Simulation summary

Compound, Case, Functional, Remark, Minimum energy thermochemically required for the reaction at 0 K [eV]
dissociative electron capture by gaseous FeI2 to give FeI + I⁻, -, r²SCAN-D4//ωB97X-D3(BJ), not checked against measurements; a ground state's spin is unsure, 0.44
gas-phase dissociative ionization e⁻ + Cu(acac)(N2) → Cu(acac) + N2⁺ + 2 e⁻, acac: acetylacetonato, r²SCAN-D4//ωB97X-D3(BJ), not checked against measurements, 16.72
gas-phase ion-pair formation e⁻ + GeMe3(OSiH3) → GeMe3⁺ + SiH3O⁻ + e⁻, -, r²SCAN-D4//ωB97X-D3(BJ), not checked against measurements, 7.86
the gas-phase dissociative ionization e⁻ + LaFCl2 → LaFCl + Cl⁺ + 2 e⁻, -, ωB97M-V//ωB97X-D3(BJ), not checked against measurements, 18.40
gas-phase dissociative ionization e⁻ + TiCl3(StBu) → TiCl2(StBu) + Cl⁺ + 2 e⁻, -, ωB97M-V//ωB97X-D3(BJ), not checked against measurements, 16.70
the gas-phase dissociative electron attachment e⁻ + Me2CO → CH3C(O)CH2 + H⁻, parent molecule: acetone, ωB97M-V//ωB97X-D3(BJ), not checked against measurements, 3.32
the gas-phase dissociative ionization e⁻ + WFCl5 → WFCl4⁺ + Cl + 2 e⁻, -, ωB97M-V//ωB97X-D3(BJ), not checked against measurements, 10.82
gas-phase dissociative electron attachment e⁻ + Ga(OMe) → Ga + OCH3⁻, -, B2GP-PLYP-D3(BJ)//ωB97X-D3(BJ), not checked against measurements, 2.65